- SiOCH model surface of methylated a-SiO2 (2.8 Si-CH3/nm², 1.4 OH/nm²), reaction O-H* + Ru(EtCp)(NC4H4) → O-Ru(NC4H4)* + EtCpH (Ru(EtCp)(NC4H4) = (ethylcyclopentadienyl)(pyrrolyl)ruthenium), A = 1.45 nm² per cell: r2SCAN+rVV10 (remark: one patch of a glass that a learned potential made; the slab may have a lower form) net Bader charge of the reacting O atom at the TS -1.57 e, net Bader charge of the reacting H atom at the TS 0.21 e, net Bader charge of the reacting Ru atom at the TS 0.84 e
- amorphous Al2O3 film surface with an areal OH density of 7.2/nm², reaction Ru(tmm)(CO)3 → Ru(tmm)(CO)2* + CO (Ru(tmm)(CO)3 = tricarbonyl(trimethylenemethane)ruthenium) at a full inhibitor layer of acetylacetone (enol) (bound by Hacac + OH* → C5H7O2* + H2O; 3.6 per nm²), A = 1.11 nm² per cell: r2SCAN+rVV10 (remark: a surface atom is drawn up, over an unknown barrier; an unconfirmed saddle; one patch of a glass that a learned potential made; the slab has a lower form) net Bader charge of the reacting O atom at the TS -1.39 e, net Bader charge of the reacting Ru atom at the TS 0.89 e, net Bader charge of the reacting C atom at the TS 1.13 e
- amorphous HfO2 film surface with an areal OH density of 6.7/nm², reaction O-H* + Hf(MeCp)2Me2 → O-Hf(MeCp)Me2* + MeCpH (Hf(MeCp)2Me2 = dimethylbis(methylcyclopentadienyl)hafnium) at a full inhibitor layer of aniline (bound by aniline + OH* → C6H6N* + H2O; 4.2 per nm²), less one molecule per cell,, A = 1.19 nm² per cell: r2SCAN+rVV10 (remark: a surface atom is drawn up, over an unknown barrier; an unconfirmed saddle; one patch of a glass that a learned potential made) net Bader charge of the reacting O atom at the TS -1.27 e, net Bader charge of the reacting H atom at the TS 0.40 e, net Bader charge of the reacting Hf atom at the TS 2.29 e, net Bader charge of the reacting C atom at the TS -0.19 e